DFT results

With DFT (PBEsol), we obtain for Mg3Zn3S2Te3Se [Cm, #8] (uniaxial [010] strain of +1%) a calculated minimum direct band gap of 1.479 eV.